Calculated properties

LAK on r²SCAN geometries gives an O atom (bonded to 2 In and 1 Ga; 3.75 Å from the defect) at an O vacancy holding two H (charge +2; as one H on metal and a hydroxyl; the missing O was bonded to 1 In and 2 Ga; nearest metals Ga at 1.8 Å, In at 2.1 Å, Ga at 2.2 Å, In at 3.3 Å and Ga at 3.6 Å) in amorphous In-Ga-O with In:Ga = 1:2 (remark: such values missed their lab check; a learned potential made the glass; the structure isn't a minimum in HSE06) a ¹⁷O quadrupole coupling C_Q (eQV_zz/h) of 4.58 MHz.

r2SCAN meta-GGA gives an O atom (bonded to 1 Ga and 2 Zn at 1.82 to 2.08 Å) in amorphous phase of In-Ga-Zn-O with 1:1:4 cation stoichiometry (defect-free, melt-quenched sample 1) (remark: such values missed their lab check; a learned potential made the glass) a ¹⁷O quadrupole coupling C_Q (eQV_zz/h) of 3.51 MHz and a quadrupolar asymmetry parameter ηQ of 0.65.

r2SCAN meta-GGA gives an O atom (bonded to 4 In; 3.11 Å from the defect) at interstitial H (charge +1; as a hydroxyl; nearest metals Zn at 2.4 Å, In at 2.6 Å, Ga at 2.6 Å, In at 2.8 Å and In at 3.1 Å) in amorphous phase of In-Ga-Zn-O with 5:1:3 cation stoichiometry (remark: such values missed their lab check; a learned potential made the glass) a ¹⁷O quadrupole coupling C_Q (eQV_zz/h) of -2.85 MHz and a quadrupolar asymmetry parameter ηQ of 0.25.

LAK on r²SCAN geometries gives an O atom (bonded to 2 In and 2 Zn; 2.76 Å from the defect) at an O vacancy holding one H (charge +1; as H on metal; the missing O was bonded to 1 In and 3 Zn; nearest metals Zn at 1.9 Å, In at 1.9 Å, Zn at 2.1 Å, Zn at 2.6 Å and Zn at 3.3 Å) in amorphous In-Zn-O with In:Zn = 1:1 (remark: such values missed their lab check; a learned potential made the glass) a ¹⁷O quadrupole coupling C_Q (eQV_zz/h) of 3.39 MHz.

r²SCAN with semicore states predicts that an O atom (bonded to 2 In and 1 Ga at 1.84 to 2.32 Å) in amorphous In-Ga oxide (In:Ga = 3:1) (defect-free, quenched sample 2) (remark: such values missed their lab check; a learned potential made the glass) has a ¹⁷O quadrupole coupling C_Q (eQV_zz/h) of 4.41 MHz.

HSE06 on r²SCAN geometries predicts that an O atom (bonded to 1 In and 2 Ga; 3.23 Å from the defect) at an O vacancy (charge 0; the missing O was bonded to 2 In and 1 Ga; nearest metals In at 1.8 Å, In at 2.3 Å, Ga at 3.0 Å, Ga at 3.1 Å and Ga at 3.3 Å) in amorphous In-Ga-O with In:Ga = 1:1 (remark: such values missed their lab check; a learned potential made the glass; the sign means little, as η is near 1) has a ¹⁷O quadrupole coupling C_Q (eQV_zz/h) of 4.88 MHz.

r2SCAN meta-GGA predicts that an O atom (bonded to 2 In and 2 Zn; 3.27 Å from the defect) at an O vacancy holding one H (charge -1; as H on metal; the missing O was bonded to 3 In and 1 Zn; nearest metals Zn at 1.9 Å, In at 2.2 Å, In at 2.2 Å, In at 2.8 Å and Zn at 3.5 Å) in amorphous In-Ga-Zn oxide (In:Ga:Zn = 2:1:1) (remark: such values missed their lab check; a learned potential made the glass; it may ionize in a larger cell; metals trap two of the electrons, and in HSE06 such forms are almost never as stable as charge +1) has a ¹⁷O quadrupole coupling C_Q (eQV_zz/h) of -2.16 MHz and a quadrupolar asymmetry parameter ηQ of 0.56.

r2SCAN meta-GGA gives an O atom (bonded to 3 In and 1 Ga; 2.89 Å from the defect) at interstitial H (charge +1; as a hydroxyl; nearest metals In at 2.6 Å, In at 2.7 Å, In at 2.8 Å, Ga at 2.8 Å and Zn at 2.9 Å) in InGaZnO4 (amorphous, quench rate = 270 K/ps) (remark: such values missed their lab check; a learned potential made the glass; includes a lasting rearrangement of the glass) a ¹⁷O quadrupole coupling C_Q (eQV_zz/h) of 2.05 MHz and a quadrupolar asymmetry parameter ηQ of 0.42.

HSE06 on r²SCAN geometries predicts that an O atom (bonded to 2 In and 2 Zn at 1.92 to 2.18 Å) in amorphous phase of In-Ga-Zn-O with 3:1:1 cation stoichiometry (defect-free, melt-quenched sample 4) (remark: such values missed their lab check; a learned potential made the glass) has a ¹⁷O quadrupole coupling C_Q (eQV_zz/h) of 2.73 MHz.

HSE06 on r²SCAN geometries gives an O atom (bonded to 2 In and 1 Ga; 3.01 Å from the defect) at an O vacancy (charge +2; the missing O was bonded to 3 In; nearest metals In at 2.1 Å, In at 2.2 Å, In at 2.6 Å, In at 2.7 Å and Zn at 3.6 Å) in amorphous In-Ga-Zn oxide (In:Ga:Zn = 3:1:2) (remark: such values missed their lab check; a learned potential made the glass; the sign means little, as η is near 1) a ¹⁷O quadrupole coupling C_Q (eQV_zz/h) of 5.88 MHz.

HSE06 on r²SCAN geometries predicts that an O atom (bonded to 1 In and 3 Zn; 2.95 Å from the defect) at an O vacancy (charge +2; the missing O was bonded to 1 In, 1 Ga and 1 Zn; nearest metals Zn at 2.2 Å, In at 2.2 Å, Ga at 2.3 Å, Zn at 3.3 Å and In at 3.4 Å) in amorphous phase of In-Ga-Zn-O with 4:2:3 cation stoichiometry (remark: such values missed their lab check; a learned potential made the glass; the sign means little, as η is near 1) has a ¹⁷O quadrupole coupling C_Q (eQV_zz/h) of 1.98 MHz.

r²SCAN with semicore states gives an O atom (bonded to 1 In, 1 Ga and 2 Zn at 1.87 to 2.22 Å) in amorphous phase of In-Ga-Zn-O with 1:3:6 cation stoichiometry (defect-free, melt-quenched sample 4) (remark: such values missed their lab check; a learned potential made the glass) a ¹⁷O quadrupole coupling C_Q (eQV_zz/h) of 2.15 MHz.

r2SCAN meta-GGA gives an O atom (bonded to 1 Ga and 2 Zn at 1.82 to 1.97 Å) in amorphous phase of In-Ga-Zn-O with 1:3:2 cation stoichiometry (defect-free, melt-quenched sample 4) (remark: such values missed their lab check; a learned potential made the glass) a ¹⁷O quadrupole coupling C_Q (eQV_zz/h) of 4.00 MHz and a quadrupolar asymmetry parameter ηQ of 0.59.

HSE06 on r²SCAN geometries gives an O atom (bonded to 3 In; 2.83 Å from the defect) at an O vacancy (charge 0; the missing O was bonded to 3 In and 1 Zn; nearest metals In at 1.8 Å, Zn at 2.4 Å, In at 2.6 Å, In at 2.7 Å and In at 3.0 Å) in amorphous In-Zn-O with In:Zn = 5:1 (remark: such values missed their lab check; a learned potential made the glass; it may ionize in a larger cell) a ¹⁷O quadrupole coupling C_Q (eQV_zz/h) of 5.23 MHz.

LAK on r²SCAN geometries gives an O atom (bonded to 2 In and 2 Zn; 3.80 Å from the defect) at an O vacancy holding one H (charge +1; as H on metal; the missing O was bonded to 2 In and 2 Zn; nearest metals Zn at 1.8 Å, Zn at 2.3 Å, In at 2.5 Å, In at 2.6 Å and Zn at 2.8 Å) in amorphous In-Zn-O with In:Zn = 1:3 (remark: such values missed their lab check; a learned potential made the glass) a ¹⁷O quadrupole coupling C_Q (eQV_zz/h) of 1.90 MHz.

HSE06 on r²SCAN geometries predicts that an O atom (bonded to 1 Ga and 3 Zn at 1.87 to 2.47 Å) in amorphous In-Ga-Zn oxide (In:Ga:Zn = 2:1:2) (defect-free, quenched sample 1) (remark: such values missed their lab check; a learned potential made the glass) has a ¹⁷O quadrupole coupling C_Q (eQV_zz/h) of 2.73 MHz.